the Y-Hf-Zr-Cu compound YHfZr6Cu4 in I4mm was studied in HSEsol, where its calculated electronic band gap equals 0.00 eV.

Within HSE06, the V-Ni compound V7Ni in Im-3m is found to have a calculated electronic band gap of 0.00 eV.